Simulation summary

- ordered CaS0.5Te0.5 (R-3m): DFT-PBEsol bulk modulus K 49 GPa
- Fe3CoSn8 (P422): BEEF-vdW magnetic moment per atom 0.04 Bohr magnetons per atom
- Ba2ZrGeO6 (P4/mmm): DFT-PBEsol bulk modulus K 163 GPa
- ordered Sn0.25Si0.75 (P-4m2): MS0 average volume per atom 23.4 A^3/atom